First-principles data

Task: estimate the MACE-MPA-0 (machine-learned potential) result for Ta₂AgPd₃Cu₂ (space group I4/mmm).
Answer: formation energy per atom -0.1 eV/atom

Task: estimate the LDA result for Bi substituting for Ta (site 1 of 4) in Ta5Nb2MoC8 (space group C2/m) (1 in 10).
Answer: N(E) within ~0.4 eV of EF 0.358 states/eV per atom

Task: estimate the PBEsol result for the (100) surface of LuPd2Si (space group Pnma) (3.6 Å film).
Answer: N(E) within ~0.2 eV of EF 0.663 states/eV per atom

Task: estimate the PBEsol result for ordered Ba₀.₂Ca₀.₈Te (space group C2/m) (remark: without LO-TO splitting).
Answer: highest-frequency Γ mode without LO–TO splitting 195 cm-1

Q: What does PBEsol give for bismuth replacing indium (Bi_In) in InTe (space group Fm3̄m) (substitution level 1/16)?
A: The N(E) within ~0.4 eV of EF is 0.441 states/eV per atom.

Task: estimate the PBEsol result for neutral tungsten on the niobium site (W_Nb) in Nb₃W₄ (space group R3) (cell size N_atoms = 35).
Answer: N(E) within ~0.4 eV of EF 0.536 states/eV per atom

Q: What does PBEsol give for spinel CdAl2O4 (space group Fd-3m)?
A: The K0 is 187 GPa.

Task: estimate the LDA result for TlSe-type TlInTe₂ (remark: doubtful: it includes the strain energy of another functional's geometry).
Answer: formation energy per atom -0.3 eV/atom

Q: What does SCAN give for WRu₃Ge₄ (space group R3)?
A: The N(E) within ~0.4 eV of EF is 0.584 states/eV per atom.

Task: estimate the PET-OMat-S (machine-learned potential) result for a neutral Ti-on-Cu antisite in TiRhCuSn (space group F-43m) (32-atom cell, from the pure elements).
Answer: E_f -0.5 eV

Task: estimate the PBEsol result for a neutral Au-on-Sn antisite in Ca3Au9Sn2 (space group C2/m) (28-atom cell, from the pure elements).
Answer: E_f 0.4 eV

Task: estimate the r²SCAN result for a neutral magnesium-site vacancy (V_Mg) in MgSc₂Ge₂ (space group P4/mbm) (relative to the pure elements, supercell of 30 atoms).
Answer: E_f 1.9 eV

Task: estimate the r²SCAN result for germanium replacing thallium (Ge_Tl) (4-fold site) in TlSe-type TlS (substitution level 1/16).
Answer: energy of substitution -0.2 eV

Task: estimate the r²SCAN result for the (11-20) surface of Y5P4Sb (space group R-3m) (6.0 Å film).
Answer: N(E) within ~0.2 eV of EF 0.398 states/eV per atom

Q: What does r²SCAN give for the (100) surface of YbCr2Si2 (space group I4/mmm) (3.7 Å film) (remark: 4f moments left out)?
A: The total magnetic moment per atom is 1.6 μ_B/atom.

Task: estimate the r²SCAN+rVV10+SOC result for As substituting for Te in Au3NbTe4 (space group P-43m) (1 in 16) (remark: doubtful: it includes the strain energy of another functional's geometry).
Answer: energy of substitution 0.7 eV

Task: estimate the PBEsol result for a (001) film of SrMgZn (~8 Å thick, indexed on the ordered crystal's axes).
Answer: lattice parameter a 4.526 Å, mean NN distance 3.019 Å and thickness between the outermost atoms 5.472 Å

Q: What does HSE12s give for the (100) surface of MgSnFeF₆ (space group C2) (10.5-Å-thick slab) (remark: doubtful: it includes the strain energy of another functional's geometry)?
A: The surface energy per unit area is 0.3 J m-2.

Q: What does vdW-DF-cx give for a neutral Cs vacancy (10-fold site) in Cs4SSe (space group R-3m) (24-atom cell)?
A: The total spin moment per cell is 0.997 Bohr magnetons and the maximum local spin moment is 0.155 Bohr magnetons.

Q: What does N12 give for Co2Ni8Zn (space group C2/m)?
A: The total magnetic moment per atom is 0.6 μ_B/atom.

Task: estimate the HSE06 result for Cd substituting for Fe in La2FeAlO6 (space group I4/m) (1 in 4) (remark: not the ground state).
Answer: calculated widest band gap in the vicinity of the Fermi level 1.413 eV, calculated occupied-unoccupied gap 1.333 eV, total spin moment per cell 14 Bohr magnetons and maximum local spin moment 4.141 Bohr magnetons

Q: What does optB86b-vdW give for mercury replacing cadmium (Hg_Cd) in ordered Mg₀.₅Cd₀.₂₅Zn₀.₂₅S (space group I4̄2m) (substitution level 1/5) (remark: doubtful: it includes the strain energy of another functional's geometry)?
A: The energy of substitution is 1.0 eV.

Q: What does HSE06 give for zinc replacing gallium (Zn_Ga) (next to 1 In, 2 S and 1 Se) in a sheet of In₃Ga₃SSe₅ (substitution level 1/9) (remark: doubtful)?
A: The ionisation energy is 6.2 eV.

Q: What does rVV10 give for a sheet of VPO5 (space group P4/nmm) (2 layers)?
A: The average electron effective mass is 2.12 m_e.

Q: What does HSEsol give for a (010) film of Al₂Si₂O₇ (about 12 Å thick, orientation given in the ordered crystal's axes, with gallium in place of the outermost aluminum)?
A: The calculated E_gap is 5.8 eV.

Q: What does PBEsol give for neutral zirconium on the palladium site (Zr_Pd) in ZrPdIn₂ (space group P4/mmm) (cell size N_atoms = 32)?
A: The N(E) within ~0.4 eV of EF is 0.501 states/eV per atom.

Q: What does HSE06 give for a neutral Ba vacancy in BaVO2H (space group P4/mmm) (30-atom cell)?
A: The N(E) within ~0.4 eV of EF is 0.056 states/eV per atom, the spin polarisation in the vicinity of the Fermi level is 100 %, the total spin moment per cell is 10 Bohr magnetons and the maximum local spin moment is 1.503 Bohr magnetons.

Q: What does PET-OMat-S (machine-learned potential) give for VRuCoGa (space group P4mm)?
A: The G_Hill is 84.33 GPa, the E_VRH is 221.2 GPa, the elastic tensor component C11 is 282.6 GPa, the elastic tensor component C12 is 159.8 GPa, the elastic tensor component C13 is 149.0 GPa and the elastic tensor component C33 is 279.5 GPa.

Task: estimate the vdW-DF-cx result for Y2CuAl7 (space group P4mm).
Answer: N(E) within ~0.4 eV of EF 0.376 states/eV per atom

Q: What does HSE06 give for antimony replacing tellurium (Sb_Te) in Rb₂TeCl₂Br₄ (space group I4/m) (substitution level 1/4)?
A: The calculated widest band gap in the vicinity of the Fermi level is 1.481 eV, the calculated occupied-unoccupied gap is 0.776 eV, the total spin moment per cell is 1 Bohr magnetons and the maximum local spin moment is 0.185 Bohr magnetons.

Task: estimate the PBEsol result for the (100) surface of TiRh₅ (space group Cmmm) (3.8-Å-thick slab).
Answer: surface energy per unit area 2.8 J m-2

Q: What does WC give for a (10-10) film of FeB2 (about 10 Å thick)?
A: The WF is 4.4 eV.